First-principles data

Task: estimate the rev-vdW-DF2//r²SCAN+rVV10 result for the reaction Mo(PhEt)2 → Mo(PhEt)* + PhEt (Mo(PhEt)2 = bis(ethylbenzene)molybdenum) on amorphous HfO2 with no terminating surface groups (surface cell area 1.19 nm²) (remark: r2SCAN+rVV10 missed its lab check on barriers; a higher saddle may lie on the way; a lower path may exist; an unconfirmed saddle; one patch of a glass that a learned potential made).
Answer: ΔE‡ relative to the separated reactants 0.37 eV

Task: estimate the rev-vdW-DF2//r²SCAN+rVV10 result for the reaction AlH3(NMe3) → AlH2(NMe3)* + H* (AlH3(NMe3) = trihydrido(trimethylamine)aluminium) at a full inhibitor layer of butanethiol (bound by BuSH → C4H9S* + ½ H2; 6.1 per nm²) on pristine Cu(111) (surface cell area 1.48 nm²) (remark: not checked against measurements; a surface atom is drawn up, over an unknown barrier; from a constrained structure, not a true saddle).
Answer: ΔE‡ relative to the separated reactants 3.04 eV and activation energy from the adsorbed state 3.30 eV

Q: What does r²SCAN+rVV10 give for the reaction O-H* + MoO2(acac)2 → O-MoO2(acac)* + Hacac (MoO2(acac)2 = bis(acetylacetonato)dioxomolybdenum) at a full inhibitor layer of aniline (bound by aniline + OH* → C6H6N* + H2O; 4.5 per nm²) on a-Al2O3 (7.2 OH/nm²) (surface cell area 1.11 nm²) (remark: not checked against measurements; a surface atom is drawn up, over an unknown barrier; from a constrained structure, not a true saddle; one patch of a glass that a learned potential made; the slab has a lower form)?
A: The ΔE‡ relative to the separated reactants is 4.25 eV.

Task: estimate the ωB97M-V//r²SCAN+rVV10 result for the reaction Co(C5H5)(CO)* + H2 → CoH(C5H5)(CO)* + H* (with that H on an atom that held the fragment) on amorphous Si3N4 with 4.3 NH2 and 4.3 NH per nm², carrying the product of CoCp(CO)2 → Co(C5H5)(CO)* + CO (surface cell area 1.16 nm²) (remark: not checked against measurements; a spin crossing wasn't calculated; from a constrained structure, not a true saddle; its edge-sharing tetrahedra may be unusually reactive; its electronic state is in doubt; one patch of a glass that a learned potential made; the precursor's own reaction is doubtful; the slab has a lower form).
Answer: ΔE‡ relative to the separated reactants 0.02 eV

Q: What does rev-vdW-DF2//r²SCAN+rVV10 give for the reaction [C3H3N2]* + Ru(tmm)(CO)3 → [C3H3N2]Ru(tmm)(CO)2* + CO (Ru(tmm)(CO)3 = tricarbonyl(trimethylenemethane)ruthenium) at a full inhibitor layer of imidazole (bound by imidazole → C3H3N2* + ½ H2; 4.4 per nm²), less one molecule per cell, on pristine Ru(0001) (surface cell area 1.57 nm²) (remark: not checked against measurements; from a constrained structure, not a true saddle; other bonds change too; the top may be a constrained point on the way into the layer)?
A: The ΔE‡ relative to the separated reactants is 1.11 eV and the activation energy from the adsorbed state is 1.76 eV.

Task: estimate the rev-vdW-DF2//r²SCAN+rVV10 result for the reaction MoF6 → MoF4* + F* + F* at a full inhibitor layer of acetic acid (bound by AcOH → C2H3O* + O* + ½ H2; 3.9 per nm²), less one molecule per cell, on bare Mo(110) (1.54 nm² cell) (remark: not checked against measurements; from a constrained structure, not a true saddle; other bonds change too).
Answer: ΔE‡ relative to the separated reactants -1.48 eV

Task: estimate the optB88-vdW//r²SCAN+rVV10 result for the reaction Co(CO)3(NO) → O* + C3CoNO3* at a full inhibitor layer of aniline (bound by aniline → C6H6N* + ½ H2; 4.5 per nm²), less one molecule per cell, on bare TiN(100) (1.78 nm² cell) (remark: not checked against measurements; the top may be a constrained point on the way into the layer).
Answer: ΔE‡ relative to the separated reactants -0.46 eV and ΔETS = ETS(with inhibitor) − ETS(without inhibitor), best site on each surface 1.19 eV

Task: estimate the optB88-vdW//r²SCAN+rVV10 result for the reaction O-H* + Ru(EtCp)2 → O-Ru(EtCp)* + EtCpH (Ru(EtCp)2 = bis(ethylcyclopentadienyl)ruthenium) at a full inhibitor layer of (dimethylamino)dimethyl(octyl)silane (bound by SiMe2(nOct)(NMe2) + H* → SiC10H23* + C2H7N; 2.8 per nm²), less one molecule per cell, on a-SiO2 (4.1 OH/nm²) (surface cell area 1.45 nm²) (remark: not checked against measurements; an unconfirmed saddle; one patch of a glass that a learned potential made; the reference layer relaxed to a lower form; the slab has a lower form).
Answer: ΔE‡ relative to the separated reactants 0.72 eV and activation energy from the adsorbed state 1.92 eV

Q: What does rev-vdW-DF2//r²SCAN+rVV10 give for the reaction [C5H14NSi]* + Si(OH)(OtBu)3 → OH* + [C5H14NSi]Si(OtBu)3* (Si(OH)(OtBu)3 = tris(tert-butoxy)(hydroxy)silane) at a full inhibitor layer of (dimethylamino)trimethylsilane (bound by SiMe3(NMe2) → SiC5H14N* + ½ H2; 2.0 per nm²), less one molecule per cell, on pristine W(110) (surface cell area 1.48 nm²) (remark: not checked against measurements; from a constrained structure, not a true saddle)?
A: The ΔE‡ relative to the separated reactants is 2.45 eV and the activation energy from the adsorbed state is 3.71 eV.

Task: estimate the r²SCAN+rVV10 result for the reaction HfCl4 → HfCl3* + Cl* at a full inhibitor layer of 3-hexyne (bound by hexyne + H* → C6H11*; 2.8 per nm²), less one molecule per cell, on Co native oxide surface model: wurtzite CoO(0001), 5.7 OH/nm², all bridging (surface cell area 1.40 nm²) (remark: not checked against measurements).
Answer: ΔE‡ relative to the separated reactants -2.81 eV, activation energy from the adsorbed state 0.26 eV, ΔETS = ETS(with inhibitor) − ETS(without inhibitor), best site on each surface -0.05 eV and reaction energy from the separated reactants to the adsorbed products -2.96 eV

Task: estimate the r²SCAN+rVV10 result for the reaction Ru(EtCp)2 → C14H17Ru* + H* (by C-H scission; Ru(EtCp)2 = bis(ethylcyclopentadienyl)ruthenium) at a full inhibitor layer of acetic acid (bound by AcOH + OH* → C2H3O2* + H2O; 3.8 per nm²), less one molecule per cell, on disordered RuO2 layer on Ru(0001), with 3.8 OH per nm² (a model of ruthenium's native oxide) (1.57 nm² cell) (remark: not checked against measurements; from a constrained structure, not a true saddle; one patch of a glass that a learned potential made; the reference layer relaxed to a lower form).
Answer: ΔE‡ relative to the separated reactants 0.62 eV, activation energy from the adsorbed state 1.61 eV and ΔETS = ETS(with inhibitor) − ETS(without inhibitor), best site on each surface 1.04 eV

Task: estimate the optB88-vdW//r²SCAN+rVV10 result for the reaction [C2H3O2]* + MoO2Cl2 → Cl* + [C2H3O2]MoO2Cl* at a full inhibitor layer of acetic acid (bound by AcOH → C2H3O2* + ½ H2; 7.2 per nm²) on pristine Pt(111) (surface cell area 1.67 nm²) (remark: not checked against measurements).
Answer: ΔE‡ relative to the separated reactants 1.01 eV and activation energy from the adsorbed state 1.65 eV